Calculations on BaSb2 (space group P21/m) (-1.2% uniaxial deformation along [001]) with DFT (PBEsol) yield a largest Sb–ligand distance in the first coordination shell of 2.946 Å and an avg. transverse strain εT of 0.352 %.
Calculations on HfGe2SiO8 (space group Pmmm) with SevenNet-l3i5 (machine-learned potential) yield a heat of formation of -2.2 eV/atom.
With SevenNet-l3i5 (machine-learned potential), we obtain for ordered LiTa0.5Nb0.5O3 (space group P4/m) a min. optical phonon freq. at Γ (imag. as negative) of -207.6 cm⁻¹.
With DFT (LDA), we obtain for ordered Zr0.75Hf0.25O2 (space group P4/mmm) a theoretical energy gap of 3.3 eV.